DFT results

| compound | symmetry | case | method | result |
|---|---|---|---|---|
| BiSbTe3 | P2/m, monoclinic | Al replacing Sb (Al_Sb), ordered alloy | r2SCAN+rVV10 | Bader charge on Al for defect charge state q = 0 1.85 e |
| Pb2ZrTiO6 | R3m | Al on Ti's site | r²SCAN | Bader charge on Al for defect charge state q = +1 2.60 e |
| ordered ZnSe0.25S0.75 | P-43m, cubic | Al replacing Zn (Al_Zn), ordered alloy | r²SCAN | Bader charge on Al for defect charge state q = +1 2.34 e |
| clean InSb(110) surface | - | neutral Al atom on In's site, slab model with a 1.80 nm² lateral cell | r2SCAN+rVV10 | net atomic charge of Al from Bader analysis, top layer 1.60 e; q_Bader(Al), second atomic layer 1.76 e; q(Al) from Bader partitioning, layer 3 1.78 e; q_Bader(Al), fourth atomic layer 1.79 e; QTAIM charge of the Al atom in the sixth atomic layer 1.79 e |